Simulation summary

DFT (r2SCAN) gives WRu2Zn in Fm-3m a lattice parameter along the a axis of 6.077 angstrom, a theoretical density of 13.36 g/cm3 and a nearest-neighbor distance averaged over all atoms of 2.632 angstrom.

DFT-PBEsol predicts that AgSb$_{2}$U in P4/nmm, #129 has an average volume per atom of 23 Å^3/atom.

DFT (r2SCAN) predicts that Fe$_{5}$Si$_{7}$ in I4mm, #107 has a theoretical density of 5.231 g/cm3, a nearest-neighbor distance averaged over all atoms of 2.274 angstrom, a lattice parameter along the a axis of 7.272 angstrom, a length of lattice vector c of 5.713 angstrom and a mean radius of the first coordination shell around the silicon site of 2.450 angstrom.

hybrid DFT (HSE06) gives Cl$_{3}$PbRb in R$\bar{3}$, #148 a theoretical bandgap of 4.6 eV.